Simulation summary

r2SCAN predicts that HfTa3N6 [Ia-3] has a mean atomic volume of 12 Å3/atom. r2SCAN predicts that Sc7V9O24 [P1] has a mean atomic volume of 11 Å3/atom. r²SCAN+rVV10 gives LiH5C3O4 [P21/c] a mean atomic volume of 9 Å3/atom. r2SCAN gives Co8N [Fm-3m] a mean atomic volume of 10 Å3/atom.